First-principles data

DFT-PBE gives δ′-NbN in P63/mmc a DOS within ~0.2 eV of EF of 0.203 states/eV per atom and an average Fermi velocity of 4.556 10⁵ m/s.
DFT-PBEsol gives CSiV₂ in R3̄m a DOS within ~0.2 eV of EF of 0.964 states/eV per atom and an average Fermi velocity of 2.866 10⁵ m/s.
DFT-PBEsol gives ordered W₀.₅Mo₀.₅Si₂ in C2/m a DOS within ~0.2 eV of EF of 0.085 states/eV per atom.
r2SCAN+rVV10 gives the rutile O₂Ru(001) surface (7.7-Å-thick slab) a DOS within ~0.2 eV of EF of 0.482 states/eV per atom.
DFT-PBE predicts that the (010) surface of ZrTa2C3 in Immm (4.6 Å film) has a DOS within ~0.2 eV of EF of 0.385 states/eV per atom.
DFT-PBEsol gives delta′-NTi₂ a DOS within ~0.2 eV of EF of 0.416 states/eV per atom.
DFT-r2SCAN gives the ordered Zr₀.₅Ti₀.₅Si(010) surface in P2₁/m (7.4-Å-thick slab) a DOS within ~0.2 eV of EF of 0.528 states/eV per atom.
DFT-PBEsol gives a (100) thin film of Hf₂Pd (thickness ≈ 8 Å, Ag substituted for the outermost Pd) a DOS within ~0.2 eV of EF of 1.000 states/eV per atom.
DFT-PBEsol predicts that the (100) surface of HfZr2Ti3N6 in C2/m (9.3 Å film) has a DOS within ~0.2 eV of EF of 0.384 states/eV per atom.
DFT-PBEsol gives the C54-Si₂Ti(001) surface (4.3-Å-thick slab) a DOS within ~0.2 eV of EF of 0.773 states/eV per atom.
PBE+D3(BJ) gives a sheet of NbSSe in R3m (1 layer) a DOS within ~0.2 eV of EF of 0.904 states/eV per atom.
DFT-PBE predicts that an atomically thin sheet of ordered PtS₀.₅Te₀.₅ in R3m (1L) has a DOS within ~0.2 eV of EF of 0.545 states/eV per atom.
AM05 predicts that BiPdSb in P1̄ has a DOS within ~0.2 eV of EF of 0.413 states/eV per atom.
DFT-PBEsol gives the Al₂Cu(010) surface in Cmmm (11.6-Å-thick slab) a DOS within ~0.2 eV of EF of 0.369 states/eV per atom.
PBE+D3 predicts that orthorhombic Cu2GeSe3 in Imm2 has a DOS within ~0.2 eV of EF of 0.149 states/eV per atom.
DFT-PBE predicts that the In₃Ni₂(0001) surface in P3̄m1 (15.9-Å-thick slab) has a DOS within ~0.2 eV of EF of 0.356 states/eV per atom.